First-principles data

| Formula | Symmetry | System | Theory | Result |
|---|---|---|---|---|
| (001)-oriented Sn6InRh4 surface | No. 121 | film thickness 4.8 Å | GGA-PBEsol | density of states within about 0.2 eV of the Fermi level 0.518 states/eV per atom |
| 1T'-tantalum(IV) telluride | - | I_{Te} defect (site 2 of 3), substitution level 1/18 | r²SCAN+D3(BJ) | mean distance from the doped site to its 3 nearest neighbours 2.958 Å |
| Mg3Pb4Se7 | C2/m | - | vdW-DF2 | hole mass (harmonic mean over directions) 0.374 m_e |
| CsScCdCl6 | P312 | - | GGA-PBEsol | bulk modulus 16 GPa |